First-principles data

| Crystal | System | Method | Remark | Result |
|---|---|---|---|---|
| CH3CH2CH2CH2(ads) → CH3CH2CHCH2(ads) + H(ads) on the Ru(10-11) surface | - | RPBE//rev-vdW-DF2 | - | activation barrier from the adsorbed reactant 0.22 eV |
| elementary step HCl* → Cl* + H* on I/Rh(111) (I precoverage 6.0 nm⁻²) | A = 1.01 nm² | optB88-vdW//rev-vdW-DF2 | the same calculation in rev-vdW-DF2 missed its lab check on clean surfaces' barriers | activation barrier from the adsorbed reactant 0.18 eV; reverse activation barrier from the separately adsorbed products 0.78 eV |
| the reaction SiH3OH* → SiH2OH* + H* on Mo(111) | - | r2SCAN+rVV10//rev-vdW-DF2 | the same calculation in rev-vdW-DF2 missed its lab check; it probably has a faster way to split | activation barrier from the adsorbed reactant 0.02 eV; energy of the transition state relative to the gas-phase reactant -2.06 eV |
| splitting of chemisorbed SiHF into adsorbed SiF and a hydrogen adatom on Si-terminated WSi2(112) with the tetragonal structure | - | r2SCAN+rVV10//rev-vdW-DF2 | the same calculation in rev-vdW-DF2 missed its lab check; the surface itself rearranges; the barrier may be too low, as DFT didn't follow the whole path | activation barrier from the adsorbed reactant 0.71 eV |
| dissociation of adsorbed C2H4 into 2 adsorbed CH2 on the N/Ti-terminated TiN(100) surface | - | r2SCAN+rVV10//rev-vdW-DF2 | the same calculation in rev-vdW-DF2 missed its lab check | activation barrier from the adsorbed reactant 2.51 eV; energy of the transition state relative to the gas-phase reactant 1.98 eV |
| reaction NiCp(NO)* → Ni(cyclo[CCHCHCHCH])(NO)* + H* on Ni/Si-terminated NiSi(111) | - | optB88-vdW//rev-vdW-DF2 | the same calculation in rev-vdW-DF2 missed its lab check | activation barrier from the adsorbed reactant 1.76 eV; energy of the transition state relative to the gas-phase reactant -1.10 eV |
| splitting of chemisorbed MoO2I2 into adsorbed MoOI2 and an oxygen adatom on Si-terminated MoSi2(112) with the tetragonal structure | - | rev-vdW-DF2 | this method missed its lab check; the surface itself rearranges | activation barrier from the adsorbed reactant 0.23 eV; energy of the transition state relative to the gas-phase reactant -3.05 eV |
| reaction Ti(N(CH3)2)2(Cp)* → Ti(N(CH3)2)2* + (Cp)* on Si-terminated C54-TiSi2(111) | - | rev-vdW-DF2 | this method missed its lab check; the barrier may be too low, as DFT didn't follow the whole path; DFT didn't follow the whole path | activation barrier from the adsorbed reactant 1.26 eV |